Calculated properties

A (101̄1) thin film of Na₂Li₂PbSb₂ (about 8 Å thick (on the ordered crystal's own axes)) was studied in WC, where its E_vac − E_VBM equals 3.51 eV.

The (112̄0) facet of Li₂TlAsI₆ [R3̄] (10.8 Å film) was studied in PBEsol, where its E_vac − E_VBM equals 6.09 eV.

The (100) facet of AgTlI₂ [I4/mcm] (4.1 Å film) was studied in PBEsol, where its E_vac − E_VBM equals 5.53 eV.

Within r2SCAN, the (010) facet of barium metatitanate (BaTiO₃) [C2/c] (10.8 Å film) is found to have an E_vac − E_VBM of 5.72 eV.

Within LDA, the (010) facet of Ca₄PBr₅ [C2/m] (6.2 Å film) is found to have an E_vac − E_VBM of 4.41 eV.

Within LDA, a two-dimensional (2D) nanosheet of Bi₂In₃SbTe₉ [Cm] (1 layer) (remark: doubtful) is found to have an E_vac − E_VBM of 5.39 eV.

The (100) facet of Cs₂TiBr₅I [I4mm] (15.3 Å film) was studied in vdW-DF3-opt2, where its E_vac − E_VBM equals 6.17 eV.

Within PBEsol, W(Te) (q = 0) in a sheet of WSTe (48-atom cell) (remark: doubtful) is found to have an E_vac − E_VBM of 4.87 eV.

The (110) facet of Cs₅HF₄ [I4/m] (20.1 Å film) was studied in HSE12s, where its E_vac − E_VBM equals 3.62 eV.

A two-dimensional (2D) nanosheet of ordered Sb₂Se₁.₅Te₁.₅ was studied in LDA (remark: doubtful), where its E_vac − E_VBM equals 5.44 eV.

The (100) surface of Cd2ZnSeTe2 [Cmc21] (6.6 Å film) was studied in LDA, where its E_vac − E_VBM equals 5.73 eV.

Within LDA, a two-dimensional (2D) nanosheet of NbSe₂Cl₂ [P1̄] (1 layer) is found to have an E_vac − E_VBM of 5.48 eV.